DFT results

| formula | symmetry | system | functional | remark | result |
|---|---|---|---|---|---|
| ordered AlP₀.₅As₀.₅ (110) surface | I4̄2d | 5.9 Å film | HISS | - | ionization energy 6.17 eV |
| SnIn₂Ni₆Sb (112̄0) surface | P6̄m2 | 6.2 Å film | hybrid DFT (HSE06) | - | electron work function 4.61 eV |
| Co4Ni2Al9 | R3 | - | PET-OMat-S (machine-learned potential) | - | atomic volume 13.7 Å³/atom |
| Pd6BBi2 | Fm-3m | (111) surface, 9.6 Å film | vdW-DF | - | electron work function 4.41 eV |
| Hf5MnSb2 | I4/mcm | (101) surface, 4.9 Å film | DFT (r2SCAN) | - | magnetic moment 0.01 Bohr magnetons per atom |
| GaCoRuTa | F4̄3m | - | DFT (PBEsol) | - | atomic volume 13.7 Å³/atom |
| Sn₅La₈P | I4̄ | Sb at the Sn position (Sb_Sn) (site 1 of 2), 1 in 10 | r²SCAN+SOC | - | D(E) averaged from about 0.4 eV below to about 0.4 eV above E_F 0.697 states/eV per atom |
| ordered Ga₀.₇₅Al₀.₂₅As | Pmm2 | Si at the Ga position (Si_Ga) (site 2 of 2), 16.7% Si | DFT (PBEsol) | - | cell length a 4.053 angstrom; lattice parameter b 8.066 angstrom; lattice constant c 5.631 angstrom; ⟨d_NN⟩ (dopant site, 4-fold coordination) 2.410 angstrom; atomic volume change ΔΩ/Ω_0 -0.003 % |
| AgScLa₂ | P4mm | - | PET-OMAD-S (machine-learned potential) | - | Hill shear modulus 9.74 GPa; modulus of elasticity (Hill average) 26.98 GPa; C11 52.04 GPa; C12 30.68 GPa; C13 33.86 GPa; C33 52.60 GPa |
| NiPtFe | C2 | - | hybrid DFT (HSE06) | - | D(E) averaged from about 0.2 eV below to about 0.2 eV above E_F 0.291 states/eV per atom; electron spin polarization in an energy window around E_F -20.44 %; maximum atom-resolved spin moment 3.513 μ_B |
| AgRh₄Sr₂Sb₃ | P4̄m2 | Au at the Rh position (Au_Rh) (site 1 of 3), 1 in 16 | DFT (r2SCAN) | - | D(E) averaged from about 0.4 eV below to about 0.4 eV above E_F 0.633 states/eV per atom |
| HgCu₂SiTe₂S₂ | Fmm2 | - | hybrid DFT (HSE06) | - | calculated energy band gap 0.84 eV |
| Hf4InTe8 | R-3m | neutral Hf vacancy (site 1 of 2), 26-atom cell | DFT (r2SCAN) | - | D(E) averaged from about 0.4 eV below to about 0.4 eV above E_F 0.277 states/eV per atom |
| K2PbCr2O8 | R-3m | neutral O vacancy (site 1 of 2), 26-atom cell, from the pure elements | DFT (r2SCAN) | doubtful: the cell's symmetry or starting geometry may have kept it from a lower structure | formation enthalpy 3.93 eV |
| GaPt₂Ti₃ | P4/mmm | neutral Ga antisite on the Pt site (Ga_Pt), 24-atom cell | DFT (r2SCAN) | - | mean outward NN displacement Δr around the defect 0.007 angstrom; largest host-atom relaxation distance 0.022 angstrom |
| SnInSrH | P3m1 | - | PET-OMAD-S+D3(BJ) (machine-learned potential) | - | bulk modulus B_0 41 GPa |